First-principles data

crystal & symmetry & system & measured & theory & remark & result \\
\hline
Ba2SeO5 & Pnma & - & - & HSE & - & volume 15.7 Å³/atom \\
Cu2ZnSiTe4 & I-4 & - & - & derived from HSE06, and from the study of doping limits (r2SCAN, against HSE06's band edges) & - & span between the two doping limits 0.53 eV \\
TcAlSi & I4mm & - & - & r²SCAN & - & formation energy -0.67 eV/atom \\
CaV3O8 & P21/m & - & - & r2SCANh & the magnetic order is undecided & net magnetic moment 0.08 μB/atom \\
Mg2InTaO6 & R3 & (11-20)-oriented surface & - & r2SCAN+rVV10 & from the mean of two faces 0.4 eV apart; a learned potential puts a cut that couldn't be used 0.25 J/m² lower & semilocal electron affinity 3.00 eV; semilocal ionisation energy 7.48 eV \\
Pd3Pt4Al & I4/mmm & - & - & r2SCAN+rVV10 & the magnetic order is undecided & net magnetic moment 0.00 μB/atom \\
Pb3SnTe4 & R-3m & (01-18) surface & - & r2SCAN+rVV10 & - & ionization energy 4.57 eV \\
Ni6Si2B & P-62m & - & - & r²SCAN & - & shear modulus 87 GPa; Young's modulus 233 GPa \\
Pb6O(BO3)3Br & Pbcm & (100) surface & - & r2SCAN+rVV10 & - & surface energy 0.41 J/m2 \\
CuIn2PSe2 & I-4m2 & - & - & HSE & - & volume 25.2 Å³/atom \\
PdTi15S32 & R3m & (11-23)-oriented surface & - & r²SCAN & may be polar & surface energy 0.66 J/m2 \\
MgRu2O6 & P42/mnm & interstitial S & - & r²SCAN & - & volume that one added S atom takes up 15.5 Å³; change of the cell's net moment with one S atom added 0.00 μB \\
monoclinic hafnia & - & Y substitutional on Hf (YHf) & - & the study of a defect (r2SCAN, along one configuration coordinate) & - & width of the defect's emission band at half its height, at 300 K 0.63 eV; defect's Huang-Rhys factor 21.7 \\
Sc2CuAl & P4/mmm & - & - & r2SCAN+rVV10 & - & formation energy -0.38 eV/atom \\
SrBi16Ni7O48 & C2/m & - & - & r2SCAN+U & the magnetic order is undecided & net magnetic moment 0.03 μB/atom \\
Ba4Nb2O9 & P63/m & - & - & HSE & - & volume 17.6 Å³/atom \\
BaSrLaBiO6 & Pc & - & - & HSE & - & theoretical least direct gap 3.94 eV; theoretical band gap with spin-orbit coupling 3.63 eV; density 6.80 g/cm³; energy above competing phases 7 meV/atom \\
Ga2ZrCl6 & P21/c & neutral Zr vacancy (VZr) & - & r2SCAN+rVV10 & - & change of the net moment by a vacancy 0.00 μB \\
Ca16Cr15O42(SO6) & P-1 & - & - & r2SCAN+U & - & volume 10.5 Å³/atom \\
Li2Zr6BCl15 & I4/mmm & (100)-oriented surface, slab: large & - & the study of adsorption in HSE06 (starting from r2SCAN+rVV10's structures) & - & adsorption energy of CO by HSE06 -0.61 eV \\
Cu4Mo5O17 & P-1 & Ru on Mo's site & - & the study of a defect (r2SCAN, against HSE06's band edges) & - & defect's formation energy in mid-gap, under the growth that favours it 1.58 eV \\
cubic Sc2O3 & Ia-3 & no spin & Sc2O3 (cubic, Ia-3): band gap = 6.0 eV & HSE & - & theoretical band gap 5.72 eV \\
LuAgPb & P-62m & - & - & r²SCAN & - & formation energy -0.36 eV/atom \\
orthorhombic CaVO3 & - & (010)-oriented surface, on: cation & - & r2SCAN+U & - & adsorption energy of NH3 on a metal or metalloid ion -0.55 eV \\